{"compound": "Sr3Fe2O5", "space_group": "#71", "method": "r2SCAN+U", "lowest optical vibration at Γ [cm⁻¹]": 82}